When MnNi3Ga2 in P-3m1 is calculated with HSEsol, the cell volume per atom is 11.9 A^3/atom.